First-principles data

GGA-PBEsol predicts that Pd5SiAs (P4/mmm, tetragonal) has a bulk modulus of 187 GPa.
MACE-MPA-0 (machine-learned potential) gives MoNbRuCu (P2/m, monoclinic) a bulk modulus of 226 GPa.
PET-OMAD-S (machine-learned potential) predicts that Mg4Sn3GeP8 (P1, triclinic) has a bulk modulus of 59 GPa.
GGA-PBEsol predicts that CsKRbLaI6 (R3, rhombohedral) has a bulk modulus of 8 GPa.
PET-MAD-S 1.6+D3(BJ) (machine-learned potential) predicts that Rb2CdZnBi2 (P-6m2, hexagonal) has a bulk modulus of 24 GPa.
HSE gives Hf2SiO (P63/mmc, hexagonal) a bulk modulus of 176 GPa.
GGA-PBEsol gives Y2NiGa (P4/mmm, tetragonal) a bulk modulus of 81 GPa.
PET-OMat-S (machine-learned potential) gives Mn9Co2Pt (P-3m1, trigonal) a bulk modulus of 127 GPa.
PET-MAD-S 1.6 (machine-learned potential) predicts that MgIn2ZnF6 (Fm-3m, cubic) has a bulk modulus of 80 GPa.
GGA-PBEsol gives Rb2K2BeAs2 (R-3m, rhombohedral) a bulk modulus of 16 GPa.
SevenNet-l3i5 (machine-learned potential) predicts that CaRuPb2O6 (R-3, rhombohedral) has a bulk modulus of 97 GPa.
optB88-vdW gives ordered Ba0.75Ca0.25Te (Cmmm, orthorhombic) a bulk modulus of 32 GPa.
GGA-PBEsol predicts that SrTaO3 (P4/mbm) has a bulk modulus of 185 GPa.
LDA gives CuGaSeS (Cc, monoclinic) a bulk modulus of 88 GPa.
MACE-MPA-0 (machine-learned potential) predicts that Na2HfSeO6 (R-3, rhombohedral) has a bulk modulus of 140 GPa.
WC predicts that BaAgN2 (P4/mmm) has a bulk modulus of 83 GPa.